First-principles data

## interstitial O near the Al₂O₃/Ge(001) interface, 1.5 Å into the Ge from interface 2, the lower (001) face of Ge against Al2O3, bonded to 2 Ge at charge 0, bonded to 1 Al + 2 Ge at charge -2
hybrid DFT (HSE06) results
remark: one site in one model; this method missed its lab check
isotropic HFCC (73Ge) of the atom with the largest spin population, charge state -1: -305.5 MHz